| compound | space group | system | method | remark | single stable charge state of the dopant [e] |
|---|---|---|---|---|---|
| alpha-OSn | - | Ru substitutional on Sn | DFT-HSE06 | this method missed its lab check | 0.00 |
| polar orthorhombic HfO₂ | No. 29 | Na at an interstitial site | r²SCAN with HSE06 band edges | the carriers may be the host's own; a lower state may be missing; a further charge may be stable | 1 |
| beta-N₄Si₃ | - | K at an interstitial site | DD-RSH-CAM | the carriers may be the host's own; a lower state may be missing; a further charge may be stable; this method missed its lab check | 1 |